Compound & Space group & System & Theory & Remark & Result \\
\hline
the gas-phase ion-pair formation e⁻ + CrO2(OEt)2 → CrO(OEt)2⁺ + O⁻ + e⁻ & - & - & PBE0-D3(BJ)//ωB97X-D3(BJ) & not checked against measurements; the double hybrid and the other functionals disagree & thermochemical threshold energy at 0 K 10.99 eV \\
GeO$_{2}$/Ge(001) & - & O atom (bonded to 1 Ge at 1.65 Å; 0.0 Å from the defect's centre; 5.1 Å into the amorphous GeO2 from the interface) at an O dangling bond (backed by one Ge) (charge -1; 5.1 Å into the amorphous GeO2 from the interface) in a stack & PBEsol ΔSCF on HSE06 geometries & atoms' shifts narrowly missed their lab check; one small model of the interface & core-level O 1s binding-energy shift (relative to the mean line inside the amorphous GeO2 without the defect) -3.70 eV; initial-state part of the O 1s shift (relative to the mean line inside the amorphous GeO2 without the defect) -3.27 eV; final-state (screening) part of the O 1s shift (relative to the mean line inside the amorphous GeO2 without the defect) -0.43 eV \\
hydroxylated (001) face of anatase-phase TiO$_{2}$ bearing 4.7 terminal OH groups per square nanometer & - & Ti atom (in Br3Ti; bonded to 3 Br, and to 2 O of the surface) of the adsorbed product of the step O-H* + TiBr4 → O-TiBr3* + HBr, surface coverage 0.78 nm⁻² & r²SCAN ΔSCF on r²SCAN+rVV10 geometries & its lab check passed, but had no case like this; the real surface's full reconstruction is left out; the product may have lower forms; less sure for a transition metal in a compound & core-level Ti 2p3/2 binding-energy shift (relative to the substrate's own line) -0.48 eV; initial-state part of the Ti 2p3/2 shift (relative to the substrate's own line) -0.44 eV; final-state (screening) part of the Ti 2p3/2 shift (relative to the substrate's own line) -0.04 eV \\
amorphous mixed oxide of indium, gallium and zinc in the atomic proportions 3:2:1 & - & O atom (bonded to 2 In and 2 Ga; 2.72 Å from the defect) at an O vacancy holding one H (charge -1; as H on metal; the missing O was bonded to 2 In, 1 Ga and 1 Zn; nearest metals Zn at 1.8 Å, Ga at 2.0 Å, In at 2.2 Å, In at 2.6 Å and In at 3.3 Å) & LAK on r²SCAN geometries & such values missed their lab check; a learned potential made the glass; it may ionize in a larger cell; metals trap two of the electrons, and in HSE06 such forms are almost never as stable as charge +1; includes a lasting rearrangement of the glass & quadrupole coupling C_Q of ¹⁷O -2.85 MHz \\
the reaction Al(Me-amd)Cl* → AlCl* + Me-amd* on Al/Cu-terminated η2-CuAl(001) (axes b < c < a) & - & Me-amd: N,N'-dimethylacetamidinate & r²SCAN+rVV10//rev-vdW-DF2 & this method puts whole depositions too far uphill & reaction energy (each species adsorbed separately) 0.63 eV \\
wurtzite aluminium nitride & #186 & (Be$_\text{Al}$–Y$_\text{Al}$) defect complex, most stable configuration of each charge state & DD-r²SCAN & not checked against measurements & relaxation volume (charge -1, Fermi level at the valence band top) 8.8 Å³; relaxation volume (charge -1, Fermi level at the conduction band bottom) 1.8 Å³; slope of the formation energy with tensile biaxial strain in the (001) plane (charge -1, Fermi level at the valence band top) -374 meV/%; slope of the formation energy with tensile strain under uniaxial stress along [100] (charge -1, Fermi level at the valence band top, minimum over orientations) -140 meV/%; slope of the formation energy with tensile strain under uniaxial stress along [100] (charge -1, Fermi level at the valence band top, maximum over orientations) -119 meV/% \\
β-phase ZrF$_{4}$(-111) & - & ligand transfer F* + AlCl(CH3)2 → CH3* + AlFCl(CH3), which hands CH3 to a top Zr atom (originally bonded to 6 F), periodic surface cell, 1.80 nm² in area & r²SCAN+rVV10 & - & C-Zr distance at the transition state (a bond that the reaction forms) 2.30 Å; Al-F distance at the transition state (a bond that the reaction forms) 1.76 Å; Al-C distance at the transition state (a bond that the reaction breaks) 2.74 Å; F-Zr distance at the transition state (a bond that the reaction breaks) 2.18 Å; lower bound on the transition state's imaginary frequency 94 cm-1 \\
reaction Zr(CH3O)(MeCp)2(CH3)* → Zr(CH3O)(MeCp)2(CH2)* + H* on Si-terminated ZrSi2(021) (axes c < a < b) & - & - & harmonic transition-state theory on r²SCAN+rVV10//rev-vdW-DF2 & the same calculation in rev-vdW-DF2 missed its lab check on barriers & log10 of the forward rate constant in s⁻¹ (200 °C) 5.4; log10 of the forward rate constant in s⁻¹ (300 °C) 6.8; log10 of the forward rate constant in s⁻¹ (400 °C) 7.7; log10 of the backward rate constant in s⁻¹ (300 °C, per site at unit coverages) -1.5; log10 of the reaction probability per collision from the gas (300 °C) 0.0 \\
Y(OH)$_{2}$(H$_{2}$O)–OY(OH)$_{2}$(H$_{2}$O) + H$_{3}$O⁺(aq) (Y–O acid hydrolysis, Y$_{2}$O$_{3}$ cluster model) & - & 3 more waters included explicitly, 1 mol dm⁻³ etchant, proceeds by hydrolysis & ωB97M-V/SMD//B3LYP-D4 & this method missed its lab check; includes the metal's uptake of water; the metal may hold too few waters; forms with a further bridge, which can be much lower, were left out & Gibbs energy of the transition state relative to the separated reactants (Y-O breaks, 25 °C) -91.1 kJ/mol; Gibbs energy of the product complex relative to the separated reactants (25 °C) -103.7 kJ/mol \\
(101)-oriented alpha-cristobalite SiO$_{2}$ with 4.9 Q3 Si-OH surface sites per nm² & - & band of the Si-O stretch of OH bonded to Si (mixed with the bend of OH bonded to Si; motion of the slab's own bonds; the lower in wavenumber of 2 such; 2 modes per cell) at the reacting site after the step O-H* + MoOCl4 → O-MoOCl3* + HCl, computational cell 1.6 nm² in area & r²SCAN+rVV10 & such values missed their lab check in r2SCAN+rVV10; the product may have lower forms; less sure, as it couples to atoms that were held & harmonic wavenumber of the band's lowest mode 881 cm-1; harmonic wavenumber of the band's highest mode 900 cm-1 \\
amorphous mixed oxide of indium, gallium and zinc in the atomic proportions 1:3:2 & - & Ga atom (bonded to 5 O; 3.81 Å from the defect) at an O vacancy holding two H (charge +2; as one H on metal and a hydroxyl; the missing O was bonded to 2 Ga and 2 Zn; nearest metals Zn at 1.5 Å, Ga at 1.9 Å, Zn at 2.2 Å, Ga at 2.3 Å and Ga at 3.3 Å) & LAK on r²SCAN geometries & such values missed their lab check; a learned potential made the glass & quadrupole coupling C_Q of ⁷¹Ga -20.7 MHz \\
4H-carborundum & - & (Mg$_\text{Si}$–S$_\text{C}$) defect complex, 4H polytype, charge state 0, C_3v symmetry & PBEsol at r²SCAN's lattice & - & mean distance from Mg to 3 C neighbours (for the defect's Mg) 2.026 Å \\
OH-terminated m-ZrO$_{2}$(-111) (4.5 bridging OH nm⁻²) & - & N atom (bonded to 2 C and Sn, and to Zr of the surface; one of 2 alike) of intact adsorbed Sn(NMe2)4, surface coverage 0.75 nm⁻² & HSE06 ΔSCF on r²SCAN+rVV10 geometries & its lab check passed, but had no case like this; a bond of the surface opens & core-level N 1s binding energy (from the vacuum level of the adsorbate-free surface, calibrated to one measured line) 403.02 eV \\
amorphous Ga-Zn oxide (Ga:Zn = 1:5) & - & O atom (bonded to 1 Ga and 2 Zn; to 1 Ga and 3 Zn without the defect; 2.61 Å from the defect) at an O vacancy holding one H (charge -1; as H on metal; the missing O was bonded to 1 Ga and 3 Zn; nearest metals Zn at 1.6 Å, Zn at 2.2 Å, Zn at 2.2 Å, Ga at 2.3 Å and Zn at 3.3 Å) & r2SCAN & such values missed their lab check; a learned potential made the glass; it may ionize in a larger cell; metals trap two of the electrons, and in HSE06 such forms are almost never as stable as charge +1 & quadrupole coupling C_Q of ¹⁷O 5.67 MHz; field-gradient asymmetry η 0.51 \\
In$_{2}$O$_{3}$(111) (bixbyite, hydroxylated, bridging OH: 3.4 nm⁻²) & - & W atom (in F5W; bonded to 5 F, and to O of the surface) of the adsorbed product of the step O-H* + WF6 → O-WF5* + HF, surface coverage 0.56 nm⁻² & r²SCAN on r²SCAN+rVV10 geometries & the product may have lower forms; less sure, as electrons probably drifted into a level that the hole pulls down & Bader charge of W (with the core hole, counting its charge) 3.07 e; adsorbate's gain of Bader electrons with the core hole (which overstates the charge transfer) 0.80 \\
CCCO(ads) on Rh(100) & - & - & rev-vdW-DF2 & - & net Bader charge on the adsorbate -0.56 e; work function change on adsorption (one adsorbate per 1.16 nm²) 0.27 eV; highest harmonic wavenumber of the adsorbate 1843 cm-1 \\
gallium vacancy near the interface of SiO$_{2}$ with the two polar faces of Al$_{0.25}$Ga$_{0.75}$N & - & Al$_{0.25}$Ga$_{0.75}$N side of interface 1 (metal face (0001), against SiO$_{2}$), 5.8 Å deep, coordinated by 4 N & HSE06 & one site in one model; a metastable level; the defect moves or rebonds away from this site; includes a wider rearrangement of the stack; not converged with the cell's size; an unsure charge correction; this method missed its lab check; includes rebonding & vertical level above valence band of Al0.25Ga0.75N (charge +3 to +2) 2.33 eV; relaxation energy after the vertical transition (charge +3 to +2) 1.09 eV; vertical level above valence band of Al0.25Ga0.75N (charge +2 to +3) -0.16 eV; relaxation energy after the vertical transition (charge +2 to +3) 1.41 eV; mass-weighted displacement ΔQ between the charge states (+3/+2) 10.3 amu^½ Å \\
reaction Ir(hfac)(CO)2* → Ir(CO)2* + hfac* on Ir(111) precovered with 6.2 CH3 per nm² & - & 1.61 nm² cell, hfac: hexafluoroacetylacetonate & optB88-vdW//rev-vdW-DF2 & the same calculation in rev-vdW-DF2 missed its lab check on clean surfaces' barriers; the barrier may be too high, as the path starts above the reactants' lowest state & activation barrier from the adsorbed reactant 2.19 eV; energy of the transition state relative to the gas-phase reactant 0.39 eV \\
hydroxylated monoclinic-HfO$_{2}$(-111) carrying 2.3 terminal and 2.3 bridging OH/nm² & - & recoil ejection of H from the surface, H recoil perpendicular to and away from the surface, outermost site, 1 H–O surface bond, cell area 1.31 nm², 0 K & RPBE on r²SCAN geometries & not checked against measurements & frozen-atom removal energy (to take neutral H far away with every atom frozen) 4.86 eV \\
amorphous mixed oxide of indium, gallium and zinc in the atomic proportions 3:1:2 & - & O atom (bonded to 2 In and 2 Zn; 2.79 Å from the defect) at interstitial H (charge -1; as H on metal; nearest metals Zn at 1.6 Å, Zn at 1.8 Å, Zn at 3.0 Å, Zn at 3.6 Å and Ga at 3.7 Å) & r2SCAN & such values missed their lab check; a learned potential made the glass; usually not the lowest form at this charge; includes a lasting rearrangement of the glass; the sign means little, as η is near 1 & quadrupole coupling C_Q of ¹⁷O 1.35 MHz; field-gradient asymmetry η 0.99 \\
wet-etch step in which HF in water breaks the Ge-O bond of the GeO$_{2}$ cluster model Ge(OH)$_{3}$-OGe(OH)$_{3}$ & - & associative pathway, 2 additional explicit waters, etchant concentration 1 mol/L & B3LYP-D4/C-PCM & this method missed its lab check & Gibbs energy rise at 25 °C (between the two points that set ωB97M-V's barrier) 34.8 kJ/mol \\
atomic silicon at the coherent boundary between (111)-oriented Cu and two-layer h-BN & - & 1 solute per 0.66 nm², 1:1 surface unit cell match, twist angle 0°, BN strain 0.7% and 0.7% & RPBE+D4 & the same calculation in r2SCAN missed its lab check; an idealized interface, with no sites tried inside the BN; includes a transfer of charge that parted faces wouldn't have & Rice-Wang change in the work of separation per solute atom (negative if embrittling) (solute on the BN fracture surface) 4.79 eV \\
amorphous mixed oxide of indium, gallium and zinc in the atomic proportions 2:1:3 & - & O atom (bonded to 3 In and 1 Zn; 1.77 Å from the defect) at interstitial H (charge +1; as a hydroxyl; nearest metals Zn at 2.5 Å, Zn at 2.5 Å, Zn at 2.6 Å, In at 2.7 Å and In at 3.2 Å) & r2SCAN & such values missed their lab check; a learned potential made the glass; includes a lasting rearrangement of the glass & quadrupole coupling C_Q of ¹⁷O -1.74 MHz; field-gradient asymmetry η 0.31 \\
amorphous mixed oxide of indium, gallium and zinc in the atomic proportions 5:1:3 & - & In atom (bonded to 5 O; 2.93 Å from the defect) at interstitial H (charge +1; as a hydroxyl; nearest metals In at 2.6 Å, In at 2.6 Å, In at 2.7 Å, In at 2.7 Å and In at 2.8 Å) & r2SCAN & not checked against measurements; a learned potential made the glass; without the cell's charged background, about 0.2 eV higher per unit of positive charge; with the core hole its sign may differ & initial-state In 1s binding-energy shift (relative to its element's mean in the defect-free film) -0.14 eV; initial-state In 1s binding-energy shift (relative to the same atom without the defect) 0.02 eV \\
3/4-ML Cl-covered GaN(0001) (ML = one Cl per top Ga) & - & ligand transfer Cl* + HCOOH → HCOO* + HCl, which hands HCOO to a top Ga atom (originally bonded to 3 N and 2 Cl), periodic surface cell, 1.05 nm² in area & r²SCAN+rVV10 & not checked against measurements; includes a rearrangement after desorption; other bonds change too; the polar slab has an unscreened field; the product has a lower form & desorption energy of the gaseous product 0.02 eV \\
isolated Co adatom at the A step of stepped Au(111) (square microfacet) & - & - & transition-state theory on PBEsol with r²SCAN+rVV10's prefactor & the same calculation in r2SCAN+rVV10 missed its lab check on barriers & rate per path of descending the step by a hop (25 °C) 4000 s⁻¹; rate per path of descending the step by a hop (100 °C) 240000 s⁻¹; rate per path of descending the step by a hop (250 °C) 2.6e+07 s⁻¹; rate per path of descending the step by a hop (400 °C) 3.5e+08 s⁻¹ \\
a-Si$_{2}$N$_{2}$O (1.7 NH$_{2}$ nm⁻², 3.4 OH nm⁻², 3.4 NH nm⁻²) & - & etch step (*NH)2(*O)SiF + HCl(g) → (*NH)2SiClF + *OH (HCl breaking the Si-O back bond), starting coordination of the Si site: 1 F at 1.59 Å + 1 O at 1.64 Å + 2 N at 1.69, 1.71 Å, scissile bond 1.64 Å, A$_{cell}$ = 1.18 nm² & HSE06-D3(BJ)//r²SCAN+rVV10 & not checked against measurements; one patch of a glass that a learned potential made; one site of one small amorphous model; the surface is metastable, as it has a lower form & reaction energy (from the separated reactants to the product, at the best site found) -0.33 eV \\
amorphous phase of MgAl$_{2}$O$_{4}$ & - & one N2 molecule, site of lowest insertion energy in one supercell, nearest atom of the unperturbed glass 2.42 Å from its center, tightest contact N–Al 1.97 Å & r²SCAN+rVV10 & not checked against measurements; a learned potential made the glass; the gas is partly an ion, which semilocal DFT favours & solution energy (from the free gas, negative if bound) 1.86 eV; zero-point correction to the solution energy 0.10 eV \\
sublimation 1/2 Ca2(C9H21N2O)2(hmds)2(s) → CaC15H39N3OSi2(g) (C9H21N2O has SMILES CCC([O-])(CN(C)C)CN(C)C) & - & molecular crystal, space group Pbca, 4 formula units per primitive cell, hypothetical packing copied from the Sr analogue & rev-vdW-DF2 & this method missed its lab check on differences between like compounds; this functional's sublimation energies depend on the pseudopotentials & static sublimation energy (no vibrations) 210.5 kJ/mol; sublimation enthalpy at 298 K (estimated as the static energy minus 2RT) 205.5 kJ/mol \\
amorphous mixed oxide of indium, gallium and zinc in the atomic proportions 5:1:6 & - & Zn atom (bonded to 5 O; 3.95 Å from the defect) at interstitial H (charge +1; as a hydroxyl; nearest metals Zn at 2.4 Å, Ga at 2.6 Å, Zn at 2.6 Å, Zn at 2.7 Å and In at 2.8 Å) & LAK on r²SCAN geometries & such values missed their lab check; a learned potential made the glass; the sign means little, as η is near 1 & quadrupole coupling C_Q of ⁶⁷Zn 15.1 MHz \\
amorphous Al$_{2}$O$_{3}$ bearing 7.2 OH groups per square nanometer & - & N atom (in a molecule with no bond to the surface; bonded to 2 C and Si; accepting an H bond from O) of intact adsorbed SiMe3(NEt2), surface coverage 0.90 nm⁻² & PBEsol ΔSCF on r²SCAN+rVV10 geometries & not checked against measurements; one small patch, and a learned potential made the glass; the surface is metastable, as it has a lower form & core-level N 1s binding-energy shift (relative to N bonded to 2 C and Si in gaseous SiMe3(NEt2)) 0.15 eV \\
amorphous InGaO_x (In/Ga = 1/5) & - & O atom (bonded to 3 Ga; 2.89 Å from the defect) at an O vacancy holding two H (charge +2; as one H on metal and a hydroxyl; the missing O was bonded to 1 In and 2 Ga; nearest metals Ga at 1.8 Å, Ga at 1.9 Å, In at 2.3 Å, Ga at 3.1 Å and Ga at 3.3 Å) & LAK on r²SCAN geometries & such values missed their lab check; a learned potential made the glass & quadrupole coupling C_Q of ¹⁷O 5.37 MHz \\